First-principles data

We ran DFT (r2SCAN) on rock-salt indium monoselenide (001) (14.5 Å thick film) and found that its theoretical energy band gap is 0.00 eV. When bulk InSe (γ (InSe-I)) is measured, the band gap is 1.27 eV (298 K).
We ran DFT (r2SCAN) on Sn4S7O in R3m, no. 160 and found that its theoretical energy band gap is 1.28 eV.
When Cd3SeTe2 in Cc, no. 9 is calculated with HISS, the theoretical energy band gap is 1.75 eV.
When Sc6Ge2PTe3 in C2/m, no. 12 is calculated with HISS, the theoretical energy band gap is 0.00 eV.
When Ni3AgSn2Bi in Cm is calculated with hybrid DFT (HSE06), the theoretical energy band gap is 0.00 eV.
When the (010) surface of NbFeGe in Pnma (7.6 Å film) is calculated with hybrid DFT (HSE06), the theoretical energy band gap is 0.00 eV.
We ran DFT (r2SCAN) on YPd2Sn2 (100) in P4/nmm, no. 129 (8.8 Å thick film) and found that its theoretical energy band gap is 0.00 eV.
When MgLa2Y (100) in I-4m2, no. 119 (7.4 Å thick film) is calculated with HISS, the theoretical energy band gap is 0.00 eV.